Formula, Symmetry, System, Method, z_max − z_min of the non-H nuclei in the slab [Å], d_min (non-H atoms only) [Å]
SiGe, Pmma, "(100) surface, 5.9 Å film, hydrogen-capped", DFT-PBE, 3.942, 2.357
4H-germanium, -, "(0001) face, H-terminated 13.3 Å slab", DFT-PBE, 10.71, 2.479